Simulation summary

At the r²SCAN level, HfVF$_{6}$ (Fm-3m) shows a formation energy of -3.7 eV/atom.

According to r²SCAN, Mn2Ru4GaGe (R-3m) has a formation energy of -0.4 eV/atom.

According to r²SCAN, Mg$_{3}$SiO$_{5}$ (P6$_{3}$mc) has a formation energy of -2.9 eV/atom.

According to r2SCAN+rVV10, Y$_{2}$AlTe (Cmcm) has a formation energy of -1.1 eV/atom.

At the r²SCAN level, Dy$_{11}$Ni$_{4}$In$_{9}$ (Cmmm) shows a formation energy of -0.6 eV/atom.

According to r²SCAN, Au$_{3}$Si (I4/mmm) has a formation energy of 0.2 eV/atom.

According to HSE06, Sr4HfTi3O12 (I4mm) has a formation energy of -3.3 eV/atom.

At the r2SCAN+rVV10 level, Y$_{4}$InTe$_{3}$ (Cmmm) shows a formation energy of -1.3 eV/atom.